{"formula": "gallium nitride", "case": "substitutional As on the Ga site (AsGa), total magnetic moment 1 μB for q = +1 and 0 μB for q = 0", "xc": "DD-r2SCAN + one-dimensional multiphonon theory with HSE06 coupling", "remark": "one charge is never the lowest (negative U); near or past the s-wave limit, so it only shows fast capture; such values missed their lab check badly, and real capture can be far faster", "direct multiphonon capture cross-section at 300 K (electron capture at charge +1) [cm²]": 1.7e-12}
{"formula": "monoclinic hafnium oxide", "case": "substitutional Sc on the Hf site (ScHf), total magnetic moment 1 μB for q = 0 and 0 μB for q = -1", "xc": "HSE06 + one-dimensional multiphonon theory", "remark": "the same atoms are lower as another defect; the host also self-traps holes; from an extrapolated curve; near or past the s-wave limit, so it only shows fast capture; such values missed their lab check badly, and real capture can be far faster", "direct multiphonon capture cross-section at 300 K (hole capture at charge -1) [cm²]": 3.2e-13, "direct multiphonon capture cross-section at 150 K (hole capture at charge -1) [cm²]": 4e-13, "direct multiphonon capture cross-section at 450 K (hole capture at charge -1) [cm²]": 2.8e-13, "direct multiphonon capture coefficient at 300 K (hole capture at charge -1) [cm³/s]": 2.1e-06, "activation energy of the capture cross-section near 300 K (hole capture at charge -1) [eV]": -0.01}
{"formula": "alpha-alumina", "case": "substitutional P on the O site (PO), total magnetic moment 0 μB for q = +1 and 1 μB for q = 0", "xc": "DD-r2SCAN + one-dimensional multiphonon theory with HSE06 coupling", "remark": "a lower electronic state was found; one vibration describes it poorly; other routes probably dominate; such values missed their lab check badly, and real capture can be far faster", "direct multiphonon capture cross-section at 300 K (electron capture at charge +1) [cm²]": 9.5e-20}
{"formula": "InGaZnO4", "sg": "P2/m", "case": "Pt on Ga's site, with its cations ordered, net spin 0 μB at charge +1 and 1 μB at charge 0", "xc": "HSE06 + one-dimensional multiphonon theory", "remark": "other routes probably dominate; such values missed their lab check badly, and real capture can be far faster", "direct multiphonon capture cross-section at 300 K (electron capture at charge +1) [cm²]": 5.9e-15, "direct multiphonon capture cross-section at 150 K (electron capture at charge +1) [cm²]": 7.6e-15, "direct multiphonon capture cross-section at 450 K (electron capture at charge +1) [cm²]": 5.8e-15, "direct multiphonon capture coefficient at 300 K (electron capture at charge +1) [cm³/s]": 1.4e-07, "activation energy of the capture cross-section near 300 K (electron capture at charge +1) [eV]": 0.00}
{"formula": "beta-silicon nitride", "case": "substitutional Ge on the N site (GeN), on N bonded to 3 Si at 1.74 Å on average, magnetization 1 μB per cell at charge -2 and 0 μB per cell at charge -3", "xc": "DD-r2SCAN + one-dimensional multiphonon theory with HSE06 coupling", "remark": "it has rearranged away from the named sites; one charge is never the lowest (negative U); the repulsion is overstated; such values missed their lab check badly, and real capture can be far faster", "direct multiphonon capture cross-section at 300 K (electron capture at charge -2) [cm²]": 1.5e-19}
{"formula": "silicon", "case": "Ge-vacancy complex (VSi–GeSi), total magnetic moment 1 μB for q = +1 and 0 μB for q = 0", "xc": "HISS + one-dimensional multiphonon theory with HSE06 coupling", "remark": "the spin is unsure; a lower electronic state was found; the carrier changes its orbital on the way; from an extrapolated curve; near or past the s-wave limit, so it only shows fast capture; such values missed their lab check badly, and real capture can be far faster", "direct multiphonon capture cross-section at 300 K (hole capture at charge 0) [cm²]": 7.7e-14}
{"formula": "4H-silicon carbide", "case": "vacancy on the C sublattice neighboring substitutional Cl on the C site (VC–ClC), hexagonal–hexagonal C site pair, spin magnetic moment per defect of 0 μB at charge +1 and 1 μB at charge 0", "xc": "DD-r2SCAN + one-dimensional multiphonon theory with HSE06 coupling", "remark": "the carrier changes its orbital on the way; from an extrapolated curve; near or past the s-wave limit, so it only shows fast capture; such values missed their lab check badly, and real capture can be far faster", "direct multiphonon capture cross-section at 300 K (electron capture at charge +1) [cm²]": 9.3e-14}
{"formula": "monoclinic gallium oxide", "case": "oxygen divacancy (VO–VO), first O site 3-coordinate by Ga, mean 1.91 Å, second O site 4-coordinate by Ga, mean 2.01 Å, spin-only moments 1 μB (charge +3) and 0 μB (charge +2), charge +2 in a higher-lying local minimum", "xc": "DD-r2SCAN + one-dimensional multiphonon theory with HSE06 coupling", "remark": "one charge is never the lowest (negative U); the pair isn't bound at some charges; other routes probably dominate; such values missed their lab check badly, and real capture can be far faster", "direct multiphonon capture cross-section at 300 K (electron capture at charge +3) [cm²]": 1.7e-19}
{"formula": "monoclinic HZO", "sg": "Pc, #7", "case": "substitutional Pt on the Hf site (PtHf), total magnetic moment 1 μB for q = +1 and 0 μB for q = 0", "xc": "DD-r2SCAN + one-dimensional multiphonon theory with HSE06 coupling", "remark": "the host also self-traps holes; from an extrapolated curve; such values missed their lab check badly, and real capture can be far faster", "direct multiphonon capture cross-section at 300 K (hole capture at charge 0) [cm²]": 3.3e-15}
{"formula": "bixbyite indium oxide", "sg": "Ia3̄, #206", "case": "substitutional Sc on the In site (ScIn), on In bonded to 6 O at 2.19 Å on average, magnetization 1 μB per cell at charge +1 and 0 μB per cell at charge 0", "xc": "DD-r2SCAN + one-dimensional multiphonon theory with HSE06 coupling", "remark": "the host also self-traps holes; from an extrapolated curve; such values missed their lab check badly, and real capture can be far faster", "direct multiphonon capture cross-section at 300 K (hole capture at charge 0) [cm²]": 8.3e-15}
{"formula": "zinc-blende SiGe", "case": "vacancy on the Si sublattice (VSi), ordered compound, not a random alloy, M_tot(q = 0) = 2 μB, M_tot(q = -1) = 3 μB, q = 0 in a local, not global, energy minimum", "xc": "HSE06 + one-dimensional multiphonon theory", "remark": "the spin is unsure; other routes probably dominate; such values missed their lab check badly, and real capture can be far faster", "direct multiphonon capture cross-section at 300 K (electron capture at charge 0) [cm²]": 8.1e-23, "direct multiphonon capture cross-section at 450 K (electron capture at charge 0) [cm²]": 1.7e-20, "direct multiphonon capture coefficient at 300 K (electron capture at charge 0) [cm³/s]": 1.7e-15, "activation energy of the capture cross-section near 300 K (electron capture at charge 0) [eV]": 0.39}